Computed values

CHf2N2V [P3m1], tantalum at the hafnium position (next to 6 N), sublattice concentration 1/8 by PBEsol+DMFT (remark: doubtful: the cells may differ in a second way, such as a distortion that only some of them made, so their differences needn't come from the stated change) → maximum long-time d-shell magnetic moment in the paramagnetic phase 0.444 μB, instantaneous d-shell moment (maximum over sites) 1.819 μB
BMn2Rh6 [Fm-3m], (111) facet, t_film = 13.4 Å by PBEsol+DMFT → maximum long-time d-shell magnetic moment in the paramagnetic phase 4.148 μB, instantaneous d-shell moment (maximum over sites) 4.226 μB
Y4Ru2Ag, (0001) film, about 8 Å thick (on the ordered crystal's own axes), with Er for the outermost Y by PBEsol+DMFT → maximum long-time d-shell magnetic moment in the paramagnetic phase 0.063 μB, instantaneous d-shell moment (maximum over sites) 1.456 μB, quasiparticle mass renormalization 1.042
HfSe8V2Zr [C2/m] by PBEsol+DMFT → maximum long-time d-shell magnetic moment in the paramagnetic phase 1.108 μB, instantaneous d-shell moment (maximum over sites) 2.031 μB, quasiparticle mass renormalization 1.943